With PBEsol ΔSCF on r2SCAN+rVV10 geometries, we obtain for a C atom (in C8H10O2Ru; bonded to O and Ru, and to 3 Ru of the surface; one of 2 alike) of the adsorbed product of the step Ru(dmbd)(CO)3 → Ru(dmbd)(CO)2* + CO* (dmbd = 2,3-dimethylbutadiene) on O-precovered Ru(0001) (0.25 ML, hcp sites, 2×2) (0.99 nm⁻² coverage) (remark: not checked against measurements; the product may have lower forms) a C 1s core-level shift (work function of the adsorbate-free surface added) with respect to C bound to O and Ru in gaseous Ru(dmbd)(CO)₃ of -2.15 eV.

With r2SCAN+rVV10, we obtain for WF₆ on non-crystalline HfO₂ with 6.7 F per nm² (molecular adsorption, coverage 0.84 nm⁻²) (remark: one small patch, and a learned potential made the glass; the surface is metastable, as it has a lower form; a bond of the surface opens) a shortest bond from adsorbate F to surface Hf of 2.09 Å, a shortest bond from adsorbate W to surface O of 1.80 Å and a largest Δd(W-F) on adsorption of 0.275 Å.

With harmonic transition-state theory on optB88-vdW//rev-vdW-DF2, we obtain for the fragmentation of adsorbed Nb(CH₃O)₅ into Nb(CH₃O)₄ and CH₃O adspecies on Si-terminated NbSi₂(10-12) (remark: the same calculation in rev-vdW-DF2 missed its lab check on barriers; the saddle has no imaginary mode on a rigid slab) a log10(k_1/s⁻¹), forward step, T = 200 °C of 12.1, a log10(k_1/s⁻¹), forward step, T = 300 °C of 12.3, a log10(k_1/s⁻¹), forward step, T = 400 °C of 12.5, a log10(k_rev/s⁻¹) at 300 °C, per site at unit coverages of 7.4 and a log10 of the reaction probability per gas-surface collision at 300 °C of 0.0.

With HSE06, we obtain for a complex of a B atom occupying a Ga lattice site and a F interstitial defect in hexagonal gallium nitride (lowest formation energy configuration for each q) (remark: not checked against measurements) a change in defect formation energy at -1.5% volumetric strain under hydrostatic deformation, charge state 0 of 11 meV, a change in defect formation energy at +1.5% volumetric strain under hydrostatic deformation, charge state 0 of -14 meV, a formation energy at -2% (001) biaxial strain relative to the unstrained crystal, q = 0 of 187 meV, a formation energy at +2% (001) biaxial strain relative to the unstrained crystal, q = 0 of -235 meV, a change in defect formation energy at -1% strain under uniaxial stress along [100] for charge state 0, most favorable orientation of -104 meV and a change in defect formation energy at +1% strain under uniaxial stress along [100] for charge state 0, most favorable orientation of -110 meV.

With ωB97M-V/SMD//B3LYP-D4 with no outer waters, we obtain for the aqueous conversion of [GeF3(OH)2]⁻ (trigonal bipyramidal, singlet) to [GeF3(OH)2(H2O)]⁻ (octahedral, singlet) (any H2O consumed or released counted as liquid water) (remark: not checked against measurements) a standard Gibbs free energy change at 25 °C of 24.1 kJ mol⁻¹.

With r2SCAN with semicore states, we obtain for an O atom (bonded to 1 In, 2 Ga and 1 Zn at 1.85 to 2.36 Å) in reduced-density amorphous InGaZnO₄ (ρ = 5.24 g cm⁻³) (pristine structure from quench run 3) (remark: such values missed their lab check; a learned potential made the glass) a ¹⁷O quadrupole coupling constant (C_Q) of -3.08 MHz.

Calculations on an N atom (bonded to 2 H and C; N-C 1.46 Å) of gaseous ethylenediamine (isolated gas-phase molecule) with r2SCAN ΔSCF on r2SCAN+rVV10 geometries yield a N 1s CEBE (vs. vacuum, calibrated to one measured line) of 404.51 eV, a XPS chemical shift of N 1s vs. N bonded to 3 H in NH₃(g) of -1.01 eV, an initial-state contribution to the N 1s core-level shift relative to N bonded to 3 H in gas-phase NH₃ of -0.28 eV and a N 1s BE shift due to final-state effects, referenced to N with 3 bonded H neighbors in NH₃ vapor of -0.73 eV.

Calculations on monoclinic (P21/c) ZrO2 with Sn on 6.25% of the cation sites and uncompensated vacancies on 1.56% of the O sites (stress-free, one quasi-random Zr30Sn2O63 cell) with r2SCAN (remark: not checked against measurements) yield a short lattice constant of the pseudocubic cell of 5.141 Å, an intermediate edge length of the pseudocubic cell of 5.226 Å and a longest pseudocubic lattice constant of 5.336 Å.

With r2SCAN, we obtain for a Mg atom occupying a Cu lattice site in Cu₂O (cuprous oxide) in Pn-3m (lowest formation energy configuration for each q) (remark: not checked against measurements) a relaxation volume in charge state +1 with the Fermi level at the valence band maximum of -12.8 Å3, a relaxation volume ΔV_rel of the +1 charge state, Fermi energy at the conduction band edge of -9.8 Å3, a lower bound over defect orientations of the formation energy change per unit tensile biaxial strain in the (001) plane, charge +1, Fermi level at VBM of 12 meV/%, a max. slope of formation energy vs. (001) biaxial tensile strain across orientational variants of the defect, q = +1, E_F = VBM of 53 meV/%, a strain derivative of the defect formation energy for uniaxial stress along [110] (tensile strain positive), charge state +1, E_F at the VBM, minimum over defect orientations of -2 meV/% and a max. dE_f/dε over orientations (uniaxial stress ∥ [110], tensile ε > 0, q = +1, E_F = E_VBM) of 18 meV/%.

Calculations on a Zn atom (bonded to 4 O and 1 H; to 4 O without the defect; 2.04 Å from the defect) at an O vacancy holding two H (charge 0; as two H on metals; the missing O was bonded to 1 In and 2 Zn; nearest metals Zn at 2.2 Å, In at 2.2 Å, Zn at 2.4 Å, In at 2.9 Å and Zn at 3.2 Å) in amorphous In-Ga-Zn oxide (In:Ga:Zn = 2:1:3) with r2SCAN (remark: such values missed their lab check; a learned potential made the glass; the sign means little, as η is near 1) yield a ⁶⁷Zn C_Q of 15.7 MHz and an asymmetry parameter η of the electric field gradient tensor of 0.97.

With PBEsol, we obtain for TiO₂:Bi (rutile, 2 Bi_Ti + 1 V_O in 12 f.u.) (lowest-energy configuration found, zero stress, space group Pm, axes of the ideal rutile cell with a ≤ b) (remark: not checked against measurements; the rutile cell is partly reconstructed; the rutile cell can't hold a distortion that may lower it) a length of lattice vector a of 4.667 Å, a unit cell parameter b of 4.667 Å, a unit-cell dimension c of 3.149 Å, a formula unit volume V_fu of 33.97 Å3 and a largest deviation of α, β or γ from 90° of 4.7 °.

With HSE06 on r2SCAN+rVV10 geometries, we obtain for WS₂ (3 ML, layer sequence AbA BcB CbC) (stacking listed bottom to top, anions in uppercase) (remark: not checked against measurements) a VBM at Γ relative to the vacuum level above of -5.619 eV, a fraction of the VBM state localized on layer 1 from the bottom of 20 %, a fraction of the VBM state localized on layer 2 from the bottom of 58 %, a fraction of the VBM state localized on layer 3 from the bottom of 22 %, an E_C(K) − E_vac,top of -3.852 eV and a layer 1 contribution to the CBM (layers counted from the bottom) of 100 %.

With PBEsol, we obtain for the band of the umbrella of SiH3 bonded to O (one mode per cell) at the reacting site after the step O-H* + SiH3(NSi2H6) → O-SiH3* + disilazane on hydroxylated α-Al2O3(0001), with 15.3 bridging OH per nm² (1.4 nm² cell) (remark: such values missed their lab check in r2SCAN+rVV10; the product may have lower forms) an ω_harm of 991 cm⁻¹.

Calculations on the gas-phase reaction TaF3 → TaF2 + F with ωB97M(2)//PBE0-D3(BJ) (remark: a ground state's spin is unsure) yield a ΔH_r(T = 298 K) of 628.1 kJ mol⁻¹.

Calculations on an Ag atom occupying a Si lattice site in alpha-quartz silica (charge 0, spin 1/2, about C2 symmetry, nucleus: Si with 4 O at 1.61 to 1.62 Å, 4.13 Å from the atom with the most spin, mean of 2 alike) with HSE06 (remark: HSE06, which gave the structure, may spread the hole too far) yield an integrated spin magnetization in the atom's Voronoi volume of 0.001 electrons and a p contribution to the site's PAW-sphere spin magnetisation of 0.001 electrons.

With HSE06 + transition-state theory with r2SCAN prefactors, we obtain for an interstitial H₂ molecule in amorphous In-Ga-Zn oxide (In:Ga:Zn = 5:1:6) (average over sites adjacent to voids) (remark: a learned potential made the glass; not checked against measurements) a log₁₀(k/s⁻¹), H₂ to M–H + hydroxyl via the lowest barrier, charge state 0, 100 °C of 7.5, a log₁₀(k/s⁻¹), H₂ to M–H + hydroxyl via the lowest barrier, charge state 0, 250 °C of 8.8 and a log₁₀(k/s⁻¹), H₂ to M–H + hydroxyl via the lowest barrier, charge state 0, 400 °C of 9.5.

With r2SCAN, we obtain for an O atom (bonded to 4 In; 2.77 Å from the defect) at an O vacancy (charge +2; the missing O was bonded to 2 In, 1 Ga and 1 Zn; nearest metals Zn at 1.9 Å, In at 2.3 Å, In at 2.5 Å, Ga at 2.5 Å and Ga at 3.6 Å) in amorphous indium gallium zinc oxide with an atomic ratio of In:Ga:Zn = 10:1:1 (remark: such values missed their lab check; a learned potential made the glass) a ¹⁷O quadrupole coupling constant (C_Q) of 1.66 MHz and an asymmetry parameter η of the electric field gradient tensor of 0.76.

With scalar-relativistic LDA, we obtain for an isolated pair of neutral Kr and Pb atoms (lowest electronic state found, classical scattering by the repulsive part of the potential, by centre-of-mass energy) (remark: not checked against measurements) a σ_MT(E = 100 eV) of 5.57 Å², a σ_MT(E = 300 eV) of 3.50 Å², a σ_MT(E = 1000 eV) of 1.98 Å² and a σ_MT(E = 3000 eV) of 1.08 Å².

Calculations on the gas-phase dissociation PMe2(NHMe)⁺ → PMe(NHMe)⁺ + CH3 with ωB97M-V//ωB97X-D3(BJ) (remark: not checked against measurements) yield a fragmentation energy at 0 K of 1.97 eV.

Calculations on a Hf atom occupying an Al lattice site in NiAl (nickel monoaluminide) in Pm-3m with r2SCAN yield a Hf Bader charge of 1.49 e, a Hf magnetic moment of 0.0 μ_B, a defect relaxation volume of 9.5 Å3, a shortest Hf-Ni interatomic distance of 2.55 Å and a shortest Hf-Al interatomic distance of 2.91 Å.

With DD-PBE0, we obtain for O-vacancy defect in an a-Ga-Zn-O film composition of Ga:Zn = 1:2 (atomic) (model 4 (156 atoms/cell)) (remark: a learned potential made the glass; not checked against measurements; the highest saddle's energy is only estimated) a long-range migration barrier from the lowest-energy site, charge state +2 of 1.91 eV.

Calculations on an O interstitial defect in BN (boron nitride) in F-43m with DD-RSH-CAM (remark: a lower state may be missing; this method missed its lab check on levels) yield an emission linewidth at 300 K for electron capture by the +1 charge state of 0.76 eV.

With RPBE//rev-vdW-DF2, we obtain for CH₂NH₂* ⟶ CHNH₂* + H* at the Al-terminated (110) facet of γ-phase TiAl (remark: not checked against measurements) a reaction energy for separately adsorbed reactants and products of 0.25 eV.

Calculations on the reaction Cu(dmap)2* → Cu(CH3N(CH3)CH2CH(CH2)O)(dmap)* + H* on Al-terminated θ-CuAl2(001) precovered with 3.8 CH3 per nm² (1.83 nm² cell, dmap: 1-dimethylamino-2-propoxide) with optB88-vdW//rev-vdW-DF2 (remark: the same calculation in rev-vdW-DF2 missed its lab check on clean surfaces' barriers; the surface itself rearranges; the layer rearranges into a higher form than its reference, and a lower one may exist; the search may have missed a lower arrangement of the layer) yield an energy barrier for the surface reaction from the adsorbed initial state of 1.54 eV and a saddle-point energy with respect to the gaseous reactant of -3.30 eV.

With PBE0-D3(BJ)//ωB97X-D3(BJ), we obtain for dissociative electron attachment to gas-phase InF(OH) yielding F⁻ and In(OH) (remark: not checked against measurements) a thermochemical threshold at 0 K of -0.39 eV.

With HSE06 on r2SCAN+rVV10 geometries, we obtain for Al₀.₆₇Sc₀.₃₃N:B (8.33 cat%), layered hexagonal structure with the layers fixed flat (film constrained in plane to the (0001) net of the wurtzite phase, equibiaxial strain +1%, alloy modeled by one Al₂₈Sc₁₆B₄N₄₈ SQS) (remark: not checked against measurements) an energy relative to the wurtzite film of 165.3 meV per formula unit.

With r2SCAN, we obtain for a Zn atom (bonded to 5 O at 2.00 to 2.26 Å) in amorphous In-Ga-Zn oxide (In:Ga:Zn = 4:2:3) (defect-free, quenched sample 5) (remark: such values missed their lab check; a learned potential made the glass) a ⁶⁷Zn C_Q of 21.0 MHz and an asymmetry parameter η of the electric field gradient tensor of 0.28.

With PBE0-D3(BJ)//ωB97X-D3(BJ), we obtain for the gas-phase dissociative ionization e⁻ + RuF(CO)3 → RuF(CO)2⁺ + CO + 2 e⁻ (remark: not checked against measurements; a ground state's spin is unsure) a thermochemical threshold at 0 K of 10.36 eV.

With r2SCAN-D4/SMD//B3LYP-D4 with no outer waters and a literature proton hydration energy, we obtain for the acid dissociation [MoO₂F₃(H₂O)]⁻ ⇌ [MoO₂F₃(OH)]²⁻ + H⁺ in aqueous solution (remark: the same calculation in ωB97M-V/SMD missed its lab check; the method's mean absolute error on like measurements is 4.0 log units) an acid dissociation constant (pKa) at 25 °C of 10.5.

With r2SCAN+rVV10, we obtain for atomic Br adsorbed on hydroxylated monoclinic ZrO2(-111), with 4.5 bridging OH per nm² (coverage 0.75 per nm²) a net Bader charge of the adsorbate of -0.37 e, a ΔE_vac on adsorption of 0.28 eV and an absolute Hirshfeld spin moment of the adsorbate of 0.47 μ_B.

With r2SCAN, we obtain for InGaZnO4 (R3m) with Ta on 25% of the Zn sites (3.1×10²¹ cm⁻³) (crystal with Ga and Zn in separate layers, periodic array of neutral dopants, at the undoped r2SCAN lattice, site symmetry m, no spin-orbit coupling) (remark: not checked against measurements; another form is close in energy, and other methods may prefer it; the valence band edge is ill-defined) a mean energy of the lowest majority-spin Ta d level in the conduction band (above the valence band edge) of 3.31 eV, a bottom of the lowest majority-spin Ta d level in the conduction band (above the valence band edge) of 3.14 eV, a top of the lowest majority-spin Ta d level in the conduction band (above the valence band edge) of 3.49 eV, a lowest majority-spin Ta d-level occupancy in the CB of 100 % and a share on Ta of the lowest majority-spin Ta d level in the conduction band of 70 %.

With ωB97M-V/SMD//B3LYP-D4 with no outer waters and a literature proton hydration energy, we obtain for the aqueous equilibrium [In(C3H4N2)(H2O)5]³⁺ ⇌ [In(C3H4N2)(OH)(H2O)4]²⁺ + H⁺ (ligand, in any protonation state: pyrazole) (remark: this method missed its lab check; the method's mean absolute error on like measurements is 4.1 log units; a structure keeps a stray imaginary mode) an acid dissociation constant (pKa) at 25 °C of -2.6 and a standard Gibbs energy of reaction (Δ_rG°) at 25 °C of -14.9 kJ mol⁻¹.